DFT results

Crystal; Space group; System; Theory; Remark; Result; experimental value
CoNiGe4; #166; lattice parameters set to CoNiSi4 values; DFT-LDA; -; "⟨dNN⟩ 2.286 Å; mean first-shell distance ⟨R⟩ for the Ge site 2.445 Å"; -
CuAu-type NiPt; -; -; DFT (PBE); -; "ωp ∥ c 6.628 eV; ρ × λ (directional average) 4.992 10⁻¹⁶ Ω m²; ρλ perpendicular to the c-axis 4.974 10⁻¹⁶ Ω m²; ρ0λ along c 5.028 10⁻¹⁶ Ω m²"; -
Sc2SeTe2; -; sheet; optB88-vdW; doubtful; EA 4.40 eV; -
Fe7Co; #65; -; DFT (PBE); -; magnetic moment per atom 2.21 μ_B/atom; -
ordered MoSe0.25Te1.75; #156; (0001) plane strained biaxially by +1%; DFT-LDA; -; cell volume per atom 24.1 Å³ per atom; -
carborundum; #194; -; vdW-DF-C09; -; E_f 0.49 eV atom⁻¹; SiC (phase not stated): formation enthalpy = -65.3 kJ/mol (298 K)
ScFe5; #191; P = 4 GPa; SevenNet-l3i5 (machine-learned potential); -; cell volume per atom 12.9 Å³ per atom; -
ordered In0.2Ga0.8As0.6Sb0.4; #8; -; DFT (PBEsol); -; "a 13.88 Å; length of lattice vector b 4.196 Å; unit-cell edge length c 10.26 Å; calculated density 5.500 g cm⁻³; ⟨dNN⟩ 2.513 Å; lattice angle β of the conventional cell 119.4 °"; -
gold dioxide; #227; -; DFT (PBEsol); doubtful; D(E) averaged from about 0.4 eV below to about 0.4 eV above EF 0.901 states/eV per atom; -
Ru2Ge; P63/mmc; at 4.5 GPa; SCAN; -; "D(E) averaged from about 0.2 eV below to about 0.2 eV above EF 0.913 states/eV per atom; spin polarisation in the vicinity of the Fermi level -49.39 %; maximum atom-resolved spin moment 1.115 Bohr magnetons"; -
Pt6PbSb; P4/mmm; +0.75% uniaxial strain along [110]; DFT (PBEsol); doubtful; D(E) averaged from about 0.2 eV below to about 0.2 eV above EF 0.579 states/eV per atom; -
rhombohedral BFO; -; P = 4.5 GPa; HSE06 hybrid DFT; -; magnetic moment per atom 0.00 μ_B/atom; BiFeO3 (perovskite): saturation moment per atom = 0.01 μB (in a saturating field, 5 K, weak ferromagnetism of canted antiferromagnet, epitaxial film, SQUID magnetometry)
ordered In0.2Ga0.8N; #82; -; MACE-MPA-0 (machine-learned potential); -; cell volume per atom 12.4 Å³ per atom; -
Al4P2AsSb; Pmm2; -; PET-MAD-S 1.6 (machine-learned potential); -; cell volume per atom 23.2 Å³ per atom; -
SrC2N2Se2; #15; -3.6% [001] uniaxial strain, lateral dimensions fixed; DFT (PBEsol); doubtful; hole effective mass (harmonic mean over directions) 1.999 mₑ; -
tetragonal TlInTe2; I4/mcm; -; DFT-LDA; -; minimum optical phonon frequency ω_min at the Γ point (imaginary modes negative) 19.38 cm-1; -
PbSi2CGe2; Imm2; -; r2SCAN meta-GGA; -; E_f 0.28 eV atom⁻¹; -
Ag3CuPd2Sn2; #6; -; PET-OMat-S (machine-learned potential); -; "Hill-averaged shear modulus GH 19.88 GPa; VRH Young's modulus 55.99 GPa; νH 0.408; longitudinal acoustic velocity (polycrystalline average) 3.581 km s⁻¹; polycrystalline transverse sound velocity 1.413 km s⁻¹; θD from the mean sound velocity 183.8 K"; -
germanium(IV) selenide; #43; (001) in-plane biaxial strain of +2.25%, no out-of-plane cell relaxation; DFT (PBE); -; me* 0.32 mₑ; -
Ir2Ag2AlAs; #99; -; LAK; -; E_f -0.26 eV atom⁻¹; -
Sc4AlInN6; #6; -; DFT (PBEsol); doubtful; me* 0.38 mₑ; -
Al5GaN6; #156; -; rSCAN; -; calculated band gap 4.19 eV; -
InAl5P2As4; Pmm2; -; DFT (PBE); -; calculated band gap 1.26 eV; -
Cu2HgSiTe4; #42; -; r2SCAN meta-GGA; -; "a 8.702 Å; length of lattice vector b 8.703 Å; unit-cell edge length c 11.84 Å; calculated density 6.417 g cm⁻³; ⟨dNN⟩ 2.596 Å"; Cu2HgSiTe4 (stannite, I-42m): density = 6.551 g/cm³ (300 K, X-ray)